crystal; symmetry; system; method; result
Ga₄SbAs₃; Cm; +3% [001] uniaxial strain; r²SCAN+SOC; "E_strained − E_unstrained 7.246 meV/atom; longitudinal stress in uniaxial tension (+) or compression (−) 3.179 GPa"
Bi₂O₂Te; I4/mmm; [100]–[001] shear strain: +3%; r²SCAN-L; "E_strained − E_unstrained 1.260 meV/atom; stress in shear 0.703 GPa"
CdBr2; -; sheet, +2% uniaxial strain in its plane, at right angles to a shortest lattice vector; MACE-MPA-0+D3(BJ) (machine-learned potential); "E_strained − E_unstrained 1.220 meV/atom; uniaxial membrane stress (negative in compression) 0.416 N/m"
HgI; I4/mmm; (001) biaxial strain, ε = -1%; rev-vdW-DF2; "E_strained − E_unstrained 0.671 meV/atom; average in-plane stress (σxx + σyy)/2 (tensile > 0) -0.290 GPa"
Zn₇CuO₈; P4/mmm; (110) biaxial strain, ε = +2%; SevenNet-l3i5 (machine-learned potential); "E_strained − E_unstrained 6.362 meV/atom; average in-plane stress (σxx + σyy)/2 (tensile > 0) 5.055 GPa"
SnMoS₄; -; 2D sheet, in-plane strain: +3.2%, biaxial; DFT-r2SCAN; "E_strained − E_unstrained 16.69 meV/atom; mean in-plane 2D stress (positive = tensile) 2.248 N/m"
SrNb₂O₆; P3̄1m; (0001) biaxial strain, ε = -0.8%; DFT-PBEsol; "E_strained − E_unstrained 1.847 meV/atom; average in-plane stress (σxx + σyy)/2 (tensile > 0) -2.428 GPa"
CoPd5; R32; -3% biaxial strain in the (0001) plane; MEAM (force field); "E_strained − E_unstrained 38.89 meV/atom; average in-plane stress (σxx + σyy)/2 (tensile > 0) -16.42 GPa"